formula & symmetry & case & functional & remark & result \\
\hline
ordered AlSb0.5As0.5 & P-4m2 & S replacing As (S_As), ordered alloy, under the most favorable growth conditions for the defect, Δμ_S = -2.1 eV and Δμ_As = -1.22 eV relative to the elemental phases & r2SCAN+rVV10 with HSE06 band edges & not checked against measurements & charge-state +1 formation energy (E_F at the VB maximum) -0.14 eV; defect formation energy at mid-gap 0.53 eV \\
ordered Hf0.5Zr0.5O2 & P-1 & Pd interstitial (Pd_i), ordered structure, atoms exchanged with the bulk elements & HSE06 & a lower state may be missing; a hybrid suits this metal reservoir poorly; not checked against measurements & charge-state -2 formation energy (E_F at the VB maximum) 13.72 eV \\
1T-HfS2 & P-3m1 & Pd on Hf's site, in the growth that favours it most, with chemical potentials relative to the elements of -0.79 eV for Pd and -5.1 eV for Hf & r2SCAN+rVV10 with HSE06 band edges & a lower state may be missing; not checked against measurements & charge-state -1 formation energy (E_F at the VB maximum) 2.26 eV; charge-state -2 formation energy (E_F at the VB maximum) 3.83 eV \\
tetragonal PbTiO3 & P4mm & Re replacing Pb (Re_Pb), optimal growth conditions for doping, Re at 0 eV and Pb at -0.23 eV on a chemical-potential scale where the pure elements are 0 & r2SCAN with HSE06 band edges & not checked against measurements & charge-state +5 formation energy (E_F at the VB maximum) -3.25 eV; charge-state +4 formation energy (E_F at the VB maximum) -3.36 eV; charge-state +3 formation energy (E_F at the VB maximum) -1.94 eV; charge-state +2 formation energy (E_F at the VB maximum) -0.20 eV; charge-state 0 formation energy (E_F at the VB maximum) 3.63 eV; charge-state -1 formation energy (E_F at the VB maximum) 5.52 eV \\
rhombohedral BaTiO3 & R3m & Ga on Ti's site, in the growth that favours it most, with chemical potentials relative to the elements of -3.99 eV for Ga and -8.9 eV for Ti & r2SCAN with HSE06 band edges & not checked against measurements & charge-state +1 formation energy (E_F at the VB maximum) 1.13 eV \\
cadmoselite (CdSe) & - & Bi replacing Se (Bi_Se), optimal growth conditions for doping, Bi at 0 eV and Se at -1.45 eV on a chemical-potential scale where the pure elements are 0 & r2SCAN+rVV10 with HSE06 band edges & an unsure finite-size correction; not checked against measurements & charge-state +5 formation energy (E_F at the VB maximum) 0.72 eV \\
orthorhombic Ta3N5 & - & Ba replacing Ta (Ba_Ta), Wyckoff position 4c, coordinated by 6 N at 2.08 Å on average, μ_Ba = -1.68 eV and μ_Ta = -1.68 eV referenced to the elemental phases & r2SCAN with HSE06 band edges & not converged with the cell's size; not checked against measurements & charge-state +1 formation energy (E_F at the VB maximum) 5.28 eV; charge-state 0 formation energy (E_F at the VB maximum) 7.39 eV; charge-state -1 formation energy (E_F at the VB maximum) 7.58 eV; charge-state -3 formation energy (E_F at the VB maximum) 9.92 eV; defect formation energy at mid-gap 6.41 eV \\
α-quartz GeO2 & - & Rh replacing Ge (Rh_Ge), μ_i = μ_i(pure element) for every species & HSE06 & not converged with the cell's size; a hybrid suits this metal reservoir poorly; not checked against measurements & charge-state +4 formation energy (E_F at the VB maximum) 1.48 eV \\
alpha-NbO2 & I4_1/a & C replacing O (C_O), 3-coordinate 16f site with Nb neighbors at d_mean = 2.04 Å, in the growth limit that most favors the defect, μ_C = 0 eV and μ_O = -3.55 eV taking the pure elements as zero & r2SCAN with HSE06 band edges & a lower state may be missing; not checked against measurements & charge-state 0 formation energy (E_F at the VB maximum) 2.15 eV; charge-state -1 formation energy (E_F at the VB maximum) 3.13 eV; charge-state -2 formation energy (E_F at the VB maximum) 4.21 eV; defect formation energy at mid-gap 2.15 eV \\
rhombohedral Bi2Se3 & R-3m & C interstitial (C_i), under the most favourable growth conditions for the dopant, Δμ_C = 0 eV relative to the elemental phase & r2SCAN+rVV10 with HSE06 band edges & a lower state may be missing; not checked against measurements & charge-state +4 formation energy (E_F at the VB maximum) 2.57 eV; charge-state +3 formation energy (E_F at the VB maximum) 2.99 eV; charge-state +2 formation energy (E_F at the VB maximum) 3.41 eV; charge-state +1 formation energy (E_F at the VB maximum) 3.85 eV; charge-state 0 formation energy (E_F at the VB maximum) 4.37 eV; charge-state -1 formation energy (E_F at the VB maximum) 5.23 eV \\
InAl3As4 & P-43m & C on Al's site, an ordered alloy, in the growth that favours it most, with chemical potentials relative to the elements of 0 eV for C and -1.25 eV for Al & r2SCAN with HSE06 band edges & an unsure finite-size correction; not checked against measurements & charge-state -3 formation energy (E_F at the VB maximum) 10.52 eV \\
ordered Ga0.25Al0.75P & P-43m & As replacing Al (As_Al), ordered alloy, under the most favorable growth conditions for the defect, Δμ_As = 0 eV and Δμ_Al = -1.49 eV relative to the elemental phases & r2SCAN with HSE06 band edges & not checked against measurements & charge-state +2 formation energy (E_F at the VB maximum) -0.55 eV; charge-state +1 formation energy (E_F at the VB maximum) 0.35 eV; charge-state 0 formation energy (E_F at the VB maximum) 1.77 eV; charge-state -1 formation energy (E_F at the VB maximum) 4.25 eV; charge-state -2 formation energy (E_F at the VB maximum) 6.74 eV; defect formation energy at mid-gap 1.51 eV \\
ordered Mg0.5Zn0.5Se & P-4m2 & Pd interstitial (Pd_i), ordered alloy, under the most favorable growth conditions for the defect, Δμ_Pd = -0.18 eV relative to the elemental phase & r2SCAN+rVV10 with HSE06 band edges & a lower state may be missing; not checked against measurements & charge-state +2 formation energy (E_F at the VB maximum) 0.29 eV; charge-state +1 formation energy (E_F at the VB maximum) 0.60 eV; charge-state 0 formation energy (E_F at the VB maximum) 1.41 eV; defect formation energy at mid-gap 1.41 eV \\
sellaite (MgF2) & - & Au replacing Mg (Au_Mg), μ_i = μ_i(pure element) for every species & HSE06 & not checked against measurements & charge-state -3 formation energy (E_F at the VB maximum) 31.74 eV \\
monoclinic HfO2 & - & As replacing O (As_O), Wyckoff position 4e, coordinated by 3 Hf and 1 O at 2.19 Å on average, chemical potentials chosen to minimize the formation energy, μ_As = -0.22 eV and μ_O = -4.67 eV referenced to the elements & r2SCAN with HSE06 band edges & not checked against measurements & charge-state -3 formation energy (E_F at the VB maximum) 19.53 eV \\
ordered AlSb0.125As0.875 & F-43m & Mo interstitial (Mo_i), ordered alloy, under the most favorable growth conditions for the defect, Δμ_Mo = -0.16 eV relative to the elemental phase & r2SCAN with HSE06 band edges & a lower state may be missing; an unsure finite-size correction; not checked against measurements & charge-state +3 formation energy (E_F at the VB maximum) 1.95 eV \\
Zn2SnO4 & P4122 & interstitial Ar, in the growth that favours it most, with chemical potentials relative to the elements of 0 eV for Ar & r2SCAN with HSE06 band edges & a lower state may be missing; the guest may have taken a host atom's site; not checked against measurements & charge-state +2 formation energy (E_F at the VB maximum) 2.65 eV \\
ordered ZnSe0.25S0.75 & P-43m & Sb replacing Zn (Sb_Zn), ordered alloy, under the most favorable growth conditions for the defect, Δμ_Sb = 0 eV and Δμ_Zn = -1.23 eV relative to the elemental phases & r2SCAN with HSE06 band edges & the defect may not keep this charge in a larger cell; an unsure finite-size correction; not checked against measurements & charge-state +3 formation energy (E_F at the VB maximum) -0.02 eV \\
ordered Mg0.25Zn0.75Se & P-43m & Cr interstitial (Cr_i), ordered alloy, under the most favorable growth conditions for the defect, Δμ_Cr = 0 eV relative to the elemental phase & r2SCAN with HSE06 band edges & a lower state may be missing; not checked against measurements & charge-state +2 formation energy (E_F at the VB maximum) -0.62 eV; charge-state +1 formation energy (E_F at the VB maximum) 0.16 eV; defect formation energy at mid-gap 1.48 eV \\
Al4Sb3As & P-43m & interstitial Pt, an ordered alloy, in the growth that favours it most, with chemical potentials relative to the elements of -1.91 eV for Pt & r2SCAN+rVV10 with HSE06 band edges & a lower state may be missing; the defect may not keep this charge in a larger cell; an unsure finite-size correction; not checked against measurements & charge-state +3 formation energy (E_F at the VB maximum) 3.01 eV \\